Formula	Functional	Lu-Br distance to the leaving ligand in the reactant [Å]	Total Wiberg-Mayer bond order to the leaving ligand	Relaxed force constant of the bond that breaks [N/m]	Bader charge on the leaving ligand in the reactant [e]	Electronic dissociation energy to unrelaxed fragments [kJ/mol]
gas-phase reaction LuBr3 → LuBr2 + Br	PBE0-D3(BJ)	2.537	1.03	177	-0.68	452